| compound | space group | system | method | cell volume per atom [Å³/atom] |
|---|---|---|---|---|
| YZr$_{2}$N | Cmmm, orthorhombic | - | r2SCAN | 19.9 |
| Rb$_{2}$PtSe$_{2}$ | Immm, orthorhombic | - | r2SCAN+rVV10 | 28.7 |
| AgAu$_{2}$In$_{3}$O$_{6}$ | C2/m, monoclinic | - | r2SCAN+rVV10 | 14.6 |
| In$_{13}$Ga$_{3}$Sb$_{22}$ | P3m1, trigonal | spin-restricted | r2SCAN+rVV10 | 32.9 |
| AgC$_{4}$N$_{3}$ | Pc, monoclinic | spin-restricted | r2SCAN+D4 | 15.0 |
| Ti$_{4}$SiB$_{6}$ | P-6m2, hexagonal | - | r2SCAN | 9.8 |
| GaHf2AsS2 | P-4m2 | - | r2SCAN | 17.3 |
| NaLa$_{2}$Pd$_{3}$ | Cmcm, orthorhombic | - | r2SCAN | 24.8 |